When the scandium platinum boride ScPt$_3$B (Pma2, No. 28) is calculated with r2SCAN, the calculated band gap is 0.0 eV.